Calculations on a neutral silver antisite on the tantalum site (next to 6 Cu and 6 Ta) in Ta<sub>2</sub>AgCu<sub>3</sub> [P3m1, No. 156] (24-site supercell) with GGA-PBEsol yield a density of states within about 0.4 eV of the Fermi energy of 0.554 states/eV per atom.
With GGA-PBE, we obtain for Ta<sub>3</sub>MoGe<sub>4</sub>Si<sub>4</sub> [I4mm, No. 107] a cell volume per atom of 15.3 Å^3/atom.
With PBE0@PBE, we obtain for ZnSiN<sub>2</sub> [P3m1, No. 156] a calculated electronic band gap of 2.77 eV.
Calculations on Pb<sub>2</sub>GeSiO<sub>8</sub> [Pmmm, No. 47] with GGA-PBEsol yield a mass per unit volume of 7.745 g/cc, an average nearest-neighbour interatomic distance of 1.939 angstrom, an a-axis lattice constant of 3.087 angstrom, a lattice parameter b of 6.598 angstrom, a c lattice constant of 6.768 angstrom and an average bond length from Pb to its 6 closest atoms of 2.098 angstrom.
Calculations on a (010)-oriented film of ordered NbAs<sub>1.5</sub>P<sub>0.5</sub> (thickness ≈ 8 Å, indices referred to the ordered cell, Bi substituted for the outermost As) with rev-vdW-DF2 yield a calculated electronic band gap of 0.00 eV.
With LAK, we obtain for a neutral tin antisite on the platinum site in SnPtS<sub>2</sub>Se<sub>2</sub> [P3m1, No. 156] (relative to the pure elements, supercell of 24 atoms) (remark: doubtful: it includes the strain energy of another functional's geometry) an E<sub>f</sub> of 0.24 eV.
Calculations on Mg<sub>4</sub>CdZnO<sub>6</sub> [P2/m, No. 10] with HSE06@PBE yield a calculated largest energy gap near the Fermi level of 4.101 eV and a calculated gap between the highest occupied and lowest unoccupied levels of 4.101 eV.
With GGA-PBEsol, we obtain for TiNb2C3 [Immm] a mass per unit volume of 7.004 g/cc, an average nearest-neighbour interatomic distance of 2.185 angstrom, an a-axis lattice constant of 3.115 angstrom, a lattice parameter b of 4.397 angstrom, a c lattice constant of 9.337 angstrom and an average bond length from Ti to its 6 closest atoms of 2.184 angstrom.
Calculations on MgZn<sub>2</sub>Te<sub>3</sub>(11-20) surface [P3m1, No. 156] (4.4-Å-thick slab) with r2SCAN+rVV10 yield a surface energy per unit area of 0.37 J m⁻².
With vdW-DF-C09, we obtain for a neutral Mn vacancy in L12 MnZn3 [Pm-3m] (32-atom cell, Mn-rich) (remark: not the ground state; doubtful: it includes the strain energy of another functional's geometry) an E<sub>f</sub> of 1.34 eV.
With r²SCAN, we obtain for RuAl<sub>2</sub>(10-10) surface [P-3m1, No. 164] (9.9-Å-thick slab) a workfunction of 4.35 eV.
With PBE+D3(BJ), we obtain for a neutral tellurium self-interstitial in HfTe<sub>2</sub> [P-3m1, No. 164] (hafnium-rich, 27 atoms/cell) an E<sub>f</sub> of 4.39 eV.
Calculations on a sheet of SnGeSe2 [P21/m] (1 layer) with SCAN yield an EA of 3.96 eV.
With LDA, we obtain for the (0001) surface of rhombohedral Sb [R-3m] (11.0 Å film) (remark: doubtful) a density of states within about 0.2 eV of the Fermi energy of 0.064 states/eV per atom.
Calculations on HfTi4N5 [I4/m] with BLYP yield a density of states within about 0.4 eV of the Fermi energy of 0.434 states/eV per atom.
With GGA-PBE, we obtain for substitutional aluminum on the silicon site (3-fold site) in Ni<sub>7</sub>Si<sub>4</sub> [P-6m2, No. 187] (25% Al substitution) (remark: doubtful: the average over energy may be far from the value at the Fermi level itself, and can even change the other way) a density of states within about 0.4 eV of the Fermi energy of 0.529 states/eV per atom.